Simulation summary

cubic perovskite BaO3Zr, nickel incorporated on the zirconium sublattice (Ni_Zr), 1 in 7; LDA; substitution energy E_sub: 9.2 eV
Cu4NH (P-42m), neutral H vacancy, under +1.2% of biaxial strain in the (001) plane, 24-atom cell; HSEsol (remark: doubtful: the step to a band edge, which was taken from another method's bands, may not hold here); calculated HOMO-LUMO gap: 0.000 eV
HfO3Sn (R-3, rhombohedral); rev-vdW-DF2; V/N: 17 Å³ per atom
InLi3 (Fm-3m, cubic), (110)-oriented surface, 9.4 Å film; RPBE; electron work function: 3.5 eV
CaF2-type CoSi2, (111)-oriented surface, 9.2 Å film; LDA; DOS within ~0.2 eV of EF: 0.703 states/eV per atom
CuI (P3m1, trigonal), two-dimensional (2D) nanosheet, 2 layers; PBE+D3(BJ); conduction-band effective mass: 0.30 m_e
AsInLaZn2 (P4/nmm, tetragonal); GGA-PBE; heat of formation: -0.4 eV/atom
HfZrS2Se2 (Cm), sheet, 1 layer; MACE-MPA-0+D3(BJ) (machine-learned potential); cleaving energy: 0.4 J/m^2
FeNiTe2 (P-3m1, trigonal), (11-20)-oriented surface, 5.8 Å film; GGA-PBEsol (remark: doubtful); DOS within ~0.2 eV of EF: 1.147 states/eV per atom
AlBN2, (11-20) surface slab, about 7 Å thick ({110} on the underlying cubic axes), with As for the outermost Al; HSE03; calculated direct band gap: 3.089 eV
PdPtSi (I-4m2, tetragonal), neutral palladium on the platinum site (Pd_Pt), 24-atom cell; r²SCAN; DOS within ~0.4 eV of EF: 0.403 states/eV per atom
GeHf3Rh3Si2 (P-6, hexagonal); GGA-PBE; calculated VBM–CBM gap: 0.0 eV